Simulation summary

DFT-HSE06 run on PaTiN3 (Pnma) finished: calculated energy band gap = 1.06 eV
r²SCAN+rVV10 run on LiCrS2 (I4_1/amd) finished: D_calc = 3.32 g cm⁻³, energy above the convex hull of competing phases = 126 meV per atom, cohesive energy per atom = 4.06 eV atom⁻¹ [experimental value: LiCrS2 (ordered NiAs type, P-3m1): density = 3.26 g/cm³ (X-ray density, X-ray diffraction)]
r²SCAN+U run on FeTiO3 (P-1) finished: formation energy = -2.50 eV atom⁻¹ [experimental value: FeTiO3 (ilmenite, R-3): formation enthalpy = -1236.6 kJ/mol (298 K)]
r²SCAN+D3 run on MgCd2O(OH)4 (P-3m1) finished: D_calc = 4.78 g cm⁻³, energy above the convex hull of competing phases = 37 meV per atom
DFT-PBE run on γ-titanium monohydride (P4_2/mmc) finished: elastic shear modulus = 32 GPa, elastic modulus (E) = 88 GPa
DFT-HSE06 run on YZn3P3 (P6_3/mmc) finished: calculated direct gap Eg^dir = 2.02 eV, D_calc = 4.58 g cm⁻³, energy above the convex hull of competing phases = -11 meV per atom
DFT-HSE06 run on LuAgOSe (Ibca) finished: calculated energy band gap = 2.49 eV
DFT-PBE run on Ti3NbCo2 (Fmm2) finished: magnetic moment = 0.00 μB/atom